First-principles data

| Compound | Symmetry | System | Theory | Remark | Result |
|---|---|---|---|---|---|
| Y5SiSe4 | I4/m, tetragonal | - | MACE-MPA-0 (machine-learned potential) | - | cell volume per atom 24.3 Å³ per atom |
| Mg2Cd2S3Se | Cm | neutral Mg interstitial, 32-atom cell, from the pure elements | LDA | doubtful: it includes the strain energy of another functional's geometry | defect formation enthalpy ΔHf 0.95 eV |
| Cd4OSe3 | Pmn2_1, orthorhombic | - | BEEF-vdW | - | formation enthalpy -0.71 eV atom⁻¹ |
| ZrSeTe | P6_3mc, hexagonal | 2D form, 5-layer slab | rVV10 | - | cleavage energy Ecl 0.39 J m⁻² |
| LaPd2Zn2 | Fmmm | - | BEEF-vdW | - | cell volume per atom 20.4 Å³ per atom |
| L12 Pt3Ag | - | (311) slab, slab thickness = 5.9 Å | HSEsol | - | calculated band-gap energy 0.00 eV |
| WRu4 | I4/m, tetragonal | - | PBEsol+DMFT | - | maximum long-time d-shell magnetic moment in the paramagnetic phase 0.103 μB; max. d-shell μ_inst 1.568 μB; mass enhancement m*/m 1.173 |
| AlB2As3 | I-4m2, tetragonal | Cd at the Al position (CdAl), substitution level 1/9 | r2SCAN | - | substitution energy 1.40 eV |